* SnCdSb₂(11-20) (P3m1), film thickness 6.9 Å: PBEsol average nearest-neighbor distance 2.788 Å, slab thickness between the outermost nuclei 5.238 Å, shortest interatomic distance 2.744 Å
* BiSb₅Se₃Te₆ (P1), Cd at the Sb position (site 5 of 5), substitution level 1/10: r2SCAN+rVV10 energy of substitution -0.3 eV